HSE06 gives rock-salt AgCl in Fm-3m a computed band gap of 2.44 eV. When it is measured, the band gap is 3.25 eV.
r²SCAN+D4 gives tetragonal KAg2AsO4(100) in I-42m (film thickness 11.8 Å) a computed smallest direct gap of 0.980 eV.
GGA-PBE predicts that SnGe7Si4 in Cm has a lattice constant a of 15.06 Å, a lattice constant b of 4.042 Å, a lattice constant c of 9.657 Å and a β of the conventional cell of 105.9 °.
WC gives orthorhombic IrSn4 in Ccce a density of states within about 0.2 eV of the Fermi level of 0.406 states/eV per atom.